{"compound": "ScAgCd2", "space_group": "No. 225", "system": "+0.8% isotropic strain within the (111) plane", "method": "HSE06", "volume [Å^3/atom]": 20.3}
{"compound": "BAl3PSb3", "space_group": "No. 160", "method": "LDA", "volume [Å^3/atom]": 24.0}
{"compound": "CsK3Au2Sb2", "space_group": "No. 6", "method": "PBEsol", "volume [Å^3/atom]": 34.8}
{"compound": "Cs2Na2OAt2", "space_group": "I4/mmm", "method": "HSE06", "volume [Å^3/atom]": 37.7}
{"compound": "CdZn7S4Se4", "space_group": "No. 156", "method": "PET-OMat-S (machine-learned potential)", "volume [Å^3/atom]": 22.6}
{"compound": "ordered IrAl0.5Ga0.5", "space_group": "No. 225", "method": "r2SCAN", "volume [Å^3/atom]": 13.6}
{"compound": "B2NP", "space_group": "P3m1", "system": "+2% biaxial strain in the (10-10) plane", "method": "optB88-vdW", "volume [Å^3/atom]": 9.4}
{"compound": "TlCdInI2Br4", "space_group": "No. 5", "method": "r2SCAN", "volume [Å^3/atom]": 37.3}
{"compound": "ZrV2Nb3", "space_group": "Imm2", "method": "r2SCAN", "volume [Å^3/atom]": 17.4}
{"compound": "MgCdPb4S2Se4", "space_group": "No. 8", "method": "PBEsol", "volume [Å^3/atom]": 26.6}
{"compound": "ordered MgAl1.5In1.5", "space_group": "No. 21", "method": "PBEsol", "volume [Å^3/atom]": 20.7}
{"compound": "VCr2SiC4", "space_group": "No. 156", "method": "TPSS", "volume [Å^3/atom]": 10.5}